According to r2SCAN on HSE06 geometries, a pair made of interstitial C and interstitial C (C_i–C_i) in diamond cubic Si (charge -1, spin 1/2, about Cs symmetry, nucleus: Si with 4 Si at 2.32 to 2.36 Å, 3.43 Å from the atom with the most spin, mean of 2 alike) has a N↑ − N↓ in the atom's Voronoi cell of 0.032 electrons.